r²SCAN+rVV10 run on Zr(10-11) (P63/mmc)/GeTe(11-20) (R3m) finished: minimum distance across the interface d_min = 2.73 Å, interfacial dipole = -0.547 eV
r²SCAN+rVV10 run on NbB2(10-11) (P6/mmm)/WSe2(0001) (P63/mmc) finished: minimum distance across the interface d_min = 2.86 Å, interfacial dipole = 0.308 eV
r²SCAN+rVV10 run on NbSe2(0001) (P63/mmc)/GeF2(101) (P212121) finished: minimum distance across the interface d_min = 3.17 Å, interfacial dipole = 0.0347 eV
r²SCAN+rVV10 run on CaCN2(01-12) (R-3m)/Cu2O(110) (Pn-3m) finished: minimum distance across the interface d_min = 1.88 Å
r²SCAN+rVV10 run on Ta4N5(001) (I4/m)/B(01-12) (R-3m) finished: minimum distance across the interface d_min = 1.50 Å, interfacial dipole = -1.71 eV
r²SCAN+rVV10 run on Re(0001) (P63/mmc)/NdAlO3(10-14) (R-3c), fit 3 finished: minimum distance across the interface d_min = 2.05 Å, interfacial dipole = 0.997 eV
r²SCAN+rVV10 run on In(110) (I4/mmm)/BN(110) (F-43m) finished: minimum distance across the interface d_min = 2.40 Å, interfacial dipole = -0.610 eV
r²SCAN+rVV10 run on W(110) (Im-3m)/Bi2Al4O9(001) (Pbam), fit 2 finished: minimum distance across the interface d_min = 1.94 Å, interfacial dipole = 1.63 eV
r²SCAN+rVV10 run on I41/amd Mo2N(100) on I-42m Ag2ZnSnS4(110) finished: minimum distance across the interface d_min = 2.42 Å, interfacial dipole = -1.09 eV
r²SCAN+rVV10 run on P63/mmc Ru(0001) on R-3m Bi2Se3(0001) finished: minimum distance across the interface d_min = 2.46 Å, interfacial dipole = 0.406 eV
r²SCAN+rVV10 run on Au(100) (Fm-3m)/CsPbBr3(100) (Pm-3m) finished: minimum distance across the interface d_min = 2.82 Å, interfacial dipole = 0.486 eV
r²SCAN+rVV10 run on Au(111) (Fm-3m)/BaAu2O4(110) (I41/a) finished: minimum distance across the interface d_min = 2.11 Å, interfacial dipole = -0.451 eV